Compound; Method; Nearest-neighbor Ti-Ti distance (shortest) [Å]
(21-34) twin-matrix interface in HCP titanium; r2SCAN meta-GGA; 2.59